Hf3Au2CuAl3 (space group P31m), neutral Au-on-Al antisite, 27-atom cell | DFT (PBEsol) | density of states within about 0.4 eV of the Fermi level: 0.417 states/eV per atom
rock-salt SrS, neutral Sr self-interstitial (Sr_i), simulation box of 32 atoms | r²SCAN+D3(BJ)-ATM | computed widest gap near the Fermi level: 2.908 eV | computed gap between filled and empty levels: 0.000 eV; vs experiment: undoped SrS (Fm-3m): band gap = 4.1 eV (298 K)
Mg3Rh2NiIn3 (space group P-62m), neutral In-on-Mg antisite, 27-atom cell | HSE06 hybrid DFT | density of states within about 0.4 eV of the Fermi level: 0.353 states/eV per atom
Ru5Ni (space group R32), (10-10) surface, 5.3 Å film | r2SCAN meta-GGA | mean distance to the nearest neighbour: 2.485 Å | distance between the film's outermost nuclei: 3.822 Å | shortest distance between two atoms: 2.412 Å
orthorhombic In4PAs3 (space group Pmn21) | HSE06 hybrid DFT | computed widest gap near the Fermi level: 0.588 eV | computed gap between filled and empty levels: 0.588 eV
tetragonal PbCa (space group P4/mmm), (110) surface, 5.0 Å thick layer | DFT (PBEsol) | surface energy: 0.53 J/m²
tetragonal NiNbSi (space group P4/nmm), (100) surface, 3.5 Å thick layer | HSE06 hybrid DFT (remark: doubtful: it includes the strain energy of another functional's geometry) | surface energy: 2.70 J/m²
trigonal Nb2SrBa3O9 (space group P-3m1), Cs dopant on a Ba site (Cs_Ba) (12-fold site), 1 of 9 replaced | HSE06 hybrid DFT (remark: doubtful: it includes the strain energy of another functional's geometry) | substitution energy: 5.83 eV